Simulation summary

- orthorhombic GeI3Tl in Pnma, no. 62, neutral Ge vacancy, 40 atoms per supercell: DFT-HSE06 theoretical width of the largest electronic gap close to E_F 1.937 eV, theoretical E_gap (HOMO-LUMO) 0.586 eV
- tetragonal As2Ga5PSb2 in I-4m2, no. 119, neutral antisite Sb on the As sublattice, 30 atoms per supercell: DD-RSH-CAM theoretical width of the largest electronic gap close to E_F 0.817 eV, theoretical E_gap (HOMO-LUMO) 0.817 eV
- monoclinic BaO8V3 in P21/m, no. 11: HSE12 (remark: doubtful) theoretical width of the largest electronic gap close to E_F 3.537 eV
- H2VSeO5 in P-1, S substituting for O (next to 1 Se and 2 V), 1 in 20: r²SCAN+D3(BJ) (remark: doubtful) theoretical width of the largest electronic gap close to E_F 1.437 eV
- rhombohedral Mn3O7Zn in R-3, no. 148, Zn-site Li, 1 in every 4 substituted: DFT-r2SCAN (remark: not the ground state) theoretical width of the largest electronic gap close to E_F 1.874 eV, theoretical E_gap (HOMO-LUMO) 0.000 eV
- rhombohedral AgCNO in R-3, no. 148, N-site B, 1 in every 12 substituted: DFT-HSE06 theoretical width of the largest electronic gap close to E_F 1.950 eV, theoretical E_gap (HOMO-LUMO) 1.950 eV, M_tot per cell 2 Bohr magnetons, maximum spin magnetic moment on a single atom 0.587 Bohr magnetons
- O1-nickel dioxide, Ni-site Cd, 5.56% Cd doping: HSE06+D3(BJ) theoretical width of the largest electronic gap close to E_F 1.407 eV, theoretical E_gap (HOMO-LUMO) 1.407 eV, M_tot per cell 2 Bohr magnetons, maximum spin magnetic moment on a single atom 0.308 Bohr magnetons
- Chevrel-phase Mo3Te4: TM theoretical width of the largest electronic gap close to E_F 0.620 eV; vs experiment: band gap = 0 eV (hR15, a metal, no gap)
- orthorhombic AgBF4 (silver tetrafluoroborate) in Cmcm, no. 63, F-site Br (site 1 of 2), 1 in every 24 substituted: GLLB-SC theoretical width of the largest electronic gap close to E_F 5.419 eV, theoretical E_gap (HOMO-LUMO) 5.419 eV
- rhombohedral Ag2Br6GeSn in R3, no. 146: SG4 theoretical width of the largest electronic gap close to E_F 1.884 eV, theoretical E_gap (HOMO-LUMO) 1.884 eV
- orthorhombic MoS2Te6W3 in Pmm2, no. 25: DFT (LDA) theoretical width of the largest electronic gap close to E_F 0.379 eV, theoretical E_gap (HOMO-LUMO) 0.379 eV
- monoclinic BaGaO5Ta in C2/c, no. 15: HISS theoretical width of the largest electronic gap close to E_F 5.875 eV, theoretical E_gap (HOMO-LUMO) 5.875 eV
- MgPSe3, Se-site Bi in a sheet, 1 in every 24 substituted: DFT-HSE06 theoretical width of the largest electronic gap close to E_F 1.254 eV, theoretical E_gap (HOMO-LUMO) 1.254 eV, M_tot per cell 1 Bohr magnetons, maximum spin magnetic moment on a single atom 0.273 Bohr magnetons
- monoclinic Ca2O3V in C2/m, no. 12: DFT-HSE06 theoretical width of the largest electronic gap close to E_F 2.909 eV, theoretical E_gap (HOMO-LUMO) 2.909 eV, maximum spin magnetic moment on a single atom 2.392 Bohr magnetons
- MgC2O4 in P21/c, neutral O vacancy (2-fold site), 28-atom cell: DFT-HSE06 (remark: doubtful) theoretical width of the largest electronic gap close to E_F 3.418 eV
- monoclinic SSeSi in C2/m, no. 12, Si-site Ga, 1 in every 12 substituted: HSE06+D3(BJ) theoretical width of the largest electronic gap close to E_F 2.764 eV, M_tot per cell 1 Bohr magnetons, maximum spin magnetic moment on a single atom 0.131 Bohr magnetons
- LaBi2O4I in P4/mmm, neutral I vacancy, 32-atom cell: DFT-HSE06 theoretical width of the largest electronic gap close to E_F 1.704 eV, theoretical E_gap (HOMO-LUMO) 0.000 eV
- tetragonal BaFGaO4Sr2 in I4/mcm, no. 140: ωB97X theoretical width of the largest electronic gap close to E_F 10.84 eV, theoretical E_gap (HOMO-LUMO) 10.84 eV
- In3GaAl4N8 in Cm, neutral Al vacancy (site 3 of 4), 32-atom cell: B3LYP (remark: doubtful: the moment doesn't fit the electron count, so bands are partly filled on this k-mesh) theoretical width of the largest electronic gap close to E_F 1.598 eV, theoretical E_gap (HOMO-LUMO) 0.000 eV, M_tot per cell 2.5 Bohr magnetons, maximum spin magnetic moment on a single atom 0.499 Bohr magnetons
- K2CdPbO4 in P2/m, neutral Pb-on-Cd antisite, 32-atom cell: B3LYP (remark: doubtful) theoretical width of the largest electronic gap close to E_F 1.580 eV
- rhombohedral ordered In0.75Ga0.25Se in R3m, no. 160: HISS theoretical width of the largest electronic gap close to E_F 1.004 eV, theoretical E_gap (HOMO-LUMO) 1.004 eV
- Ca2Al2O5 in Ima2: evGW0@r²SCAN theoretical width of the largest electronic gap close to E_F 6.020 eV, theoretical E_gap (HOMO-LUMO) 6.020 eV
- bridgmanite (magnesium metasilicate), Mg-site Fe, 1 in every 8 substituted: DFT-PBEsol (remark: doubtful) theoretical width of the largest electronic gap close to E_F 1.498 eV; vs experiment: undoped MgSiO3 (enstatite, Pbca): band gap = 8.8 eV (300 K, normal-incidence specular reflectance)
- tetragonal strontium hafnate in I4/mcm, no. 140, Sr-site Rb, 1 in every 8 substituted: DFT (LDA) theoretical width of the largest electronic gap close to E_F 3.942 eV, theoretical E_gap (HOMO-LUMO) 0.000 eV; vs experiment: undoped SrHfO3 (cubic perovskite, Pm-3m): band gap = 6.1 eV